First-principles data

- O vacancy with 2 added F atoms near the amorphous HfO2/amorphous In3GaZn2O8 interface, 0.1 Å into the a-HfO2 from interface 1: r2SCAN meta-GGA (remark: one site in one model; a lower structure may be missing; not checked against measurements) E_b (positive = bound) vs. 2 isolated interstitial F atoms 5.7 Å into a-HfO2, E_F at the VBM of a-In3GaZn2O8 0.50 eV, binding energy relative to 2 separated F interstitials 5.7 Å deep in amorphous HfO2 (positive for binding), with the Fermi level at the a-In3GaZn2O8 midgap 0.50 eV, E_b (positive = bound) vs. 2 isolated interstitial F atoms 5.7 Å into a-HfO2, E_F at the CBM of a-In3GaZn2O8 0.50 eV